Calculated properties

Crystal, System, Method, Remark, "Average formation energy per adsorbate at a coverage of 11.6 nm⁻², relative to gas-phase CH4 and H2 [eV]"
CH3C(ads) on Mo(110), 1.12 nm² cell, rev-vdW-DF2, "a forced packing, past saturation", 1.82